With a learned potential, on a structure that the potential relaxed and DFT didn't, we obtain for Pd3Zr20Ge9 (P63/mcm) a volume of the MLFF-optimized structure without DFT optimization of 19.53 Å3/atom, an E_f (MLIP energy and geometry, not DFT-relaxed) of -0.742 eV per atom and a machine-learned force field energy above the hull of competing phases (MLFF-optimised geometry, not optimised by DFT) of 49 meV atom⁻¹.
Calculations on Mg3Pt5B (P-62m) with a learned potential, on a structure that the potential relaxed and DFT didn't yield a volume of the MLFF-optimized structure without DFT optimization of 14.29 Å3/atom, an E_f (MLIP energy and geometry, not DFT-relaxed) of -0.630 eV per atom and a machine-learned force field energy above the hull of competing phases (MLFF-optimised geometry, not optimised by DFT) of 51 meV atom⁻¹.
Calculations on AlZnPS (R3m) with a learned potential, on a structure that the potential relaxed and DFT didn't yield a volume of the MLFF-optimized structure without DFT optimization of 19.93 Å3/atom, an E_f (MLIP energy and geometry, not DFT-relaxed) of -0.902 eV per atom and a machine-learned force field energy above the hull of competing phases (MLFF-optimised geometry, not optimised by DFT) of -5 meV atom⁻¹.
Calculations on Ir2Gd2Ca (Pmmn) with a learned potential, on a structure that the potential relaxed and DFT didn't yield a volume of the MLFF-optimized structure without DFT optimization of 25.47 Å3/atom, an E_f (MLIP energy and geometry, not DFT-relaxed) of -0.525 eV per atom and a machine-learned force field energy above the hull of competing phases (MLFF-optimised geometry, not optimised by DFT) of 89 meV atom⁻¹.
With a learned potential, on a structure that the potential relaxed and DFT didn't, we obtain for YB3 (Cmmm) a volume of the MLFF-optimized structure without DFT optimization of 11.22 Å3/atom, an E_f (MLIP energy and geometry, not DFT-relaxed) of -0.437 eV per atom and a machine-learned force field energy above the hull of competing phases (MLFF-optimised geometry, not optimised by DFT) of 206 meV atom⁻¹.
Calculations on Al16InNi31Hf16 (I-43m) with a learned potential, on a structure that the potential relaxed and DFT didn't yield a volume of the MLFF-optimized structure without DFT optimization of 14.05 Å3/atom, an E_f (MLIP energy and geometry, not DFT-relaxed) of -0.604 eV per atom and a machine-learned force field energy above the hull of competing phases (MLFF-optimised geometry, not optimised by DFT) of 41 meV atom⁻¹.
With a learned potential, on a structure that the potential relaxed and DFT didn't, we obtain for Tc2MoSi (P4/mmm) a volume of the MLFF-optimized structure without DFT optimization of 13.82 Å3/atom, an E_f (MLIP energy and geometry, not DFT-relaxed) of -0.234 eV per atom and a machine-learned force field energy above the hull of competing phases (MLFF-optimised geometry, not optimised by DFT) of 76 meV atom⁻¹.
Calculations on In12IrSr4 (Im-3m) with a learned potential, on a structure that the potential relaxed and DFT didn't yield a volume of the MLFF-optimized structure without DFT optimization of 25.86 Å3/atom, an E_f (MLIP energy and geometry, not DFT-relaxed) of -0.376 eV per atom and a machine-learned force field energy above the hull of competing phases (MLFF-optimised geometry, not optimised by DFT) of 70 meV atom⁻¹.
With a learned potential, on a structure that the potential relaxed and DFT didn't, we obtain for BiCdPtPd (Cmcm) a volume of the MLFF-optimized structure without DFT optimization of 18.80 Å3/atom, an E_f (MLIP energy and geometry, not DFT-relaxed) of -0.290 eV per atom and a machine-learned force field energy above the hull of competing phases (MLFF-optimised geometry, not optimised by DFT) of 52 meV atom⁻¹.
Calculations on SnTa16S3 (P4mm) with a learned potential, on a structure that the potential relaxed and DFT didn't yield a volume of the MLFF-optimized structure without DFT optimization of 17.95 Å3/atom, an E_f (MLIP energy and geometry, not DFT-relaxed) of -0.292 eV per atom and a machine-learned force field energy above the hull of competing phases (MLFF-optimised geometry, not optimised by DFT) of 84 meV atom⁻¹.
Calculations on Ti12CaO7 (P2/m) with a learned potential, on a structure that the potential relaxed and DFT didn't yield a volume of the MLFF-optimized structure without DFT optimization of 13.21 Å3/atom, an E_f (MLIP energy and geometry, not DFT-relaxed) of -1.992 eV per atom and a machine-learned force field energy above the hull of competing phases (MLFF-optimised geometry, not optimised by DFT) of 97 meV atom⁻¹.
With a learned potential, on a structure that the potential relaxed and DFT didn't, we obtain for Zr2NbP (P42/n) a volume of the MLFF-optimized structure without DFT optimization of 18.20 Å3/atom, an E_f (MLIP energy and geometry, not DFT-relaxed) of -0.796 eV per atom and a machine-learned force field energy above the hull of competing phases (MLFF-optimised geometry, not optimised by DFT) of 123 meV atom⁻¹.
Calculations on NiLi11O24 (C2/m) with a learned potential, on a structure that the potential relaxed and DFT didn't yield a volume of the MLFF-optimized structure without DFT optimization of 8.74 Å3/atom, an E_f (MLIP energy and geometry, not DFT-relaxed) of -0.982 eV per atom and a machine-learned force field energy above the hull of competing phases (MLFF-optimised geometry, not optimised by DFT) of 139 meV atom⁻¹.
With a learned potential, on a structure that the potential relaxed and DFT didn't, we obtain for BeSi4O9 (C2) a volume of the MLFF-optimized structure without DFT optimization of 12.85 Å3/atom and a machine-learned force field energy above the hull of competing phases (MLFF-optimised geometry, not optimised by DFT) of 35 meV atom⁻¹.
Calculations on ZrFe7Bi7BaB16O48 (P-1) with a learned potential, on a structure that the potential relaxed and DFT didn't yield a volume of the MLFF-optimized structure without DFT optimization of 10.90 Å3/atom, an E_f (MLIP energy and geometry, not DFT-relaxed) of -2.210 eV per atom and a machine-learned force field energy above the hull of competing phases (MLFF-optimised geometry, not optimised by DFT) of 67 meV atom⁻¹.
Experimentally, Nb2C (phase not stated) has a formation enthalpy of -190 kJ/mol, or -0.65641 eV/atom (298 K). Calculations on Nb2C (I41/amd) with a learned potential, on a structure that the potential relaxed and DFT didn't yield a volume of the MLFF-optimized structure without DFT optimization of 14.14 Å3/atom, an E_f (MLIP energy and geometry, not DFT-relaxed) of -0.480 eV per atom and a machine-learned force field energy above the hull of competing phases (MLFF-optimised geometry, not optimised by DFT) of 130 meV atom⁻¹.
Calculations on PtBa3Te4 (P4/mmm) with a learned potential, on a structure that the potential relaxed and DFT didn't yield a volume of the MLFF-optimized structure without DFT optimization of 33.56 Å3/atom, an E_f (MLIP energy and geometry, not DFT-relaxed) of -1.425 eV per atom and a machine-learned force field energy above the hull of competing phases (MLFF-optimised geometry, not optimised by DFT) of 226 meV atom⁻¹.
Calculations on Mg3Cu5B2 (P4/mbm) with a learned potential, on a structure that the potential relaxed and DFT didn't yield a volume of the MLFF-optimized structure without DFT optimization of 12.36 Å3/atom, an E_f (MLIP energy and geometry, not DFT-relaxed) of 0.078 eV per atom and a machine-learned force field energy above the hull of competing phases (MLFF-optimised geometry, not optimised by DFT) of 197 meV atom⁻¹.
With a learned potential, on a structure that the potential relaxed and DFT didn't, we obtain for ordered CuNiTe2.5Se0.5 (Pmmn) a volume of the MLFF-optimized structure without DFT optimization of 22.40 Å3/atom, an E_f (MLIP energy and geometry, not DFT-relaxed) of -0.152 eV per atom and a machine-learned force field energy above the hull of competing phases (MLFF-optimised geometry, not optimised by DFT) of 87 meV atom⁻¹.
With a learned potential, on a structure that the potential relaxed and DFT didn't, we obtain for TaAl2Se4 (P-3m1) a volume of the MLFF-optimized structure without DFT optimization of 22.22 Å3/atom, an E_f (MLIP energy and geometry, not DFT-relaxed) of -0.770 eV per atom and a machine-learned force field energy above the hull of competing phases (MLFF-optimised geometry, not optimised by DFT) of 219 meV atom⁻¹.
Calculations on Sn4In2Cu7Sb2 (P-3m1) with a learned potential, on a structure that the potential relaxed and DFT didn't yield a volume of the MLFF-optimized structure without DFT optimization of 19.07 Å3/atom, an E_f (MLIP energy and geometry, not DFT-relaxed) of -0.008 eV per atom and a machine-learned force field energy above the hull of competing phases (MLFF-optimised geometry, not optimised by DFT) of 82 meV atom⁻¹.
Calculations on SnW2Ta3 (Cmcm) with a learned potential, on a structure that the potential relaxed and DFT didn't yield a volume of the MLFF-optimized structure without DFT optimization of 18.37 Å3/atom, an E_f (MLIP energy and geometry, not DFT-relaxed) of -0.028 eV per atom and a machine-learned force field energy above the hull of competing phases (MLFF-optimised geometry, not optimised by DFT) of 92 meV atom⁻¹.
Calculations on BeMg9 (Pmmn) with a learned potential, on a structure that the potential relaxed and DFT didn't yield a volume of the MLFF-optimized structure without DFT optimization of 21.00 Å3/atom, an E_f (MLIP energy and geometry, not DFT-relaxed) of 0.123 eV per atom and a machine-learned force field energy above the hull of competing phases (MLFF-optimised geometry, not optimised by DFT) of 123 meV atom⁻¹.
Calculations on ZnAgGeBO5 (I-4) with a learned potential, on a structure that the potential relaxed and DFT didn't yield a volume of the MLFF-optimized structure without DFT optimization of 15.59 Å3/atom, an E_f (MLIP energy and geometry, not DFT-relaxed) of -1.749 eV per atom and a machine-learned force field energy above the hull of competing phases (MLFF-optimised geometry, not optimised by DFT) of 129 meV atom⁻¹.